Calculated properties

When Bi2Ir2O7 (111) (Fd-3m) with a NbSe2 (0001) (P6_3/mmc) overlayer is calculated with r2SCAN+rVV10, the separation work is 0.86 J/m^2, the closest atomic contact across the interface is 2.58 angstrom and the CPD is 1.93 eV. When Rh (111)/CaMoO4 (112) is calculated with r2SCAN+rVV10 with HSE06 band edges, the Ec − EF at the interface is 1.00 eV. When a Li/InGaAs2 (110) stack is calculated with r²SCAN, the specific interfacial energy is -3.18 J/m^2. When Pb (111)/Ta2O5 (110) is calculated with r2SCAN+rVV10, the metal–substrate distance is 2.40 angstrom.